Computed values

Q: What does EAM (force field) give for Pt<sub>5</sub>NiCu<sub>4</sub> in P4/mmm?
A: The shear modulus (Hill average) is 53.41 GPa, the Young's modulus (Hill average) is 147.0 GPa, the elastic constant C11 is 286.2 GPa, the elastic constant C12 is 138.5 GPa, the elastic constant C13 is 179.6 GPa and the elastic constant C33 is 220.0 GPa.

Task: estimate the PBEsol result for H substituting for O (site 2 of 5) in Li4MoO5 in P-1 (1 in 20) (remark: doubtful: differences from other cells or methods may come from unequal k-meshes, smearings or other settings).
Answer: largest spin moment on one atom 0.485 μB